Simulation summary

HSE06 predicts that scheelite-type barium molybdate (space group I41/a) has a calculated electronic band gap of 5.71 eV. Experiment gives it an optical gap of 4.47 eV (scheelite, powder, ball-milled 30 min at 850 rpm, crystallite size 27 nm, UV-Vis absorption).
HSE06 predicts that a thin (110)-oriented layer of Au2Al (ca. 8 Å thick, outermost aluminum exchanged for indium) has a calculated electronic band gap of 0.00 eV.
HSE06 gives K2LiGaP2 (space group Ibam) a calculated electronic band gap of 2.31 eV.
TM gives Ti6MoWSi8 (space group Cmmm) a calculated electronic band gap of 0.00 eV.
vdW-DF3-opt1 predicts that the (10-10) surface of LaPd2Ga (space group P63/mmc) (3.8 Å film) has a calculated electronic band gap of 0.00 eV.
r2SCAN+rVV10 predicts that VMn2Ga (space group Fm-3m) (remark: doubtful) has a calculated electronic band gap of 0.00 eV.
r²SCAN gives the (010) In2TiF6 surface (space group C2/m) (3.8-Å-thick slab) a calculated electronic band gap of 2.68 eV.
PBEsol+D3(BJ) gives the (110) La2OSe2 surface (space group Cmc21) (8.0-Å-thick slab) a calculated electronic band gap of 2.01 eV.
r2SCAN+D3(BJ) predicts that the (11-20) CdGaSbTe surface (space group R3m) (6.6-Å-thick slab) has a calculated electronic band gap of 0.80 eV.
HSE06 gives AlGe2Sb (space group I-42d) a calculated electronic band gap of 0.79 eV.
r2SCAN+rVV10 predicts that the (010) zinc metatitanate surface (space group Cmc21) (6.8-Å-thick slab) has a calculated electronic band gap of 2.63 eV. As measured, bulk ZnTiO3 (R-3) has a band gap of 3.1 eV.
HISS predicts that the (010) surface of CuAlSSe (space group Cc) (7.6 Å film) has a calculated electronic band gap of 3.36 eV.
r²SCAN gives Ni7AgAu4In4 (space group P-43m) a calculated electronic band gap of 0.00 eV.
HISS gives the (100) Sr2NiO3Cl surface (space group P4/nmm) (9.5-Å-thick slab) a calculated electronic band gap of 0.00 eV.
HSE06 gives the (100) Ca2Rh surface (space group I4/mcm) (10.4-Å-thick slab) a calculated electronic band gap of 0.00 eV.
r²SCAN predicts that CsRb2Ag3Bi2 (space group R-3m) has a calculated electronic band gap of 1.34 eV.
HSE06 gives the (010) MnFe4PtNi2 surface (space group Cm) (6.8-Å-thick slab) a calculated electronic band gap of 0.00 eV.
HSE06 predicts that Co2NiCu3 (space group P3m1) has a calculated electronic band gap of 0.00 eV.
r²SCAN predicts that Cd2Sn2P3As (space group C2) has a calculated electronic band gap of 0.56 eV.
HSE12 gives the (11-20) surface of NaF3 (space group R-3m) (7.4 Å film) a calculated electronic band gap of 4.83 eV.
r2SCAN+SOC gives the (11-20) surface of Ba2Pd6AlSb (space group R-3m) (13.7 Å film) a calculated electronic band gap of 0.00 eV.
HISS gives the (100) Mg3Y2Co2 surface (space group Cmmm) (9.3-Å-thick slab) a calculated electronic band gap of 0.00 eV.
HSE06+D3 gives an isolated sheet of Hf2SnSe6 (space group P-31m) (4-layer slab) a calculated electronic band gap of 0.76 eV.
optB86b-vdW gives the (11-20) NbCu2 surface (space group P6/mmm) (4.2-Å-thick slab) a calculated electronic band gap of 0.00 eV.
HSE12 gives a sheet of CrSCl (space group Pmmn) (1 layer) a calculated electronic band gap of 2.50 eV.
HSE12s predicts that the (10-10) Cd6S2Se3Te surface (space group P31m) (12.9-Å-thick slab) has a calculated electronic band gap of 2.30 eV.
HSE06 predicts that a (100) film of MgAgCu2 (about 10 Å thick ({110} on the underlying tetragonal axes), with Pd for the outermost Ag) has a calculated electronic band gap of 0.00 eV.
mTASK predicts that YIr2B2 (space group Fddd) has a calculated electronic band gap of 0.00 eV.
HISS predicts that PtCu6 (space group I4/mmm) has a calculated electronic band gap of 0.00 eV.
HSE06 gives the (10-10) surface of BaCoO2 (space group P3121) (6.6 Å film) a calculated electronic band gap of 2.91 eV.
MS2 predicts that Mo3Rh (space group Pm-3n) has a calculated electronic band gap of 0.00 eV.
PBEsol+DMFT predicts that the (100) surface of CaNi2SiAs (space group I4mm) (4.0 Å film) has a calculated electronic band gap of 0.00 eV.